Calculated properties

## sillenite Bi₁₂SiO₂₀
derived from a search for surface states (r2SCAN) results
remark: may differ on a face or cut of like energy
fraction of the bulk semilocal band gap retained at the surface: 96 %

## ordered Mg₀.₇₅Zn₀.₂₅Te [P4̄3m, cubic], start: HSE06
G0W0@HSE06 results
lowest direct QP gap from one-shot GW starting from HSE06: 3.59 eV
minimum direct gap minus fundamental gap (G0W0 on HSE06): 0.00 eV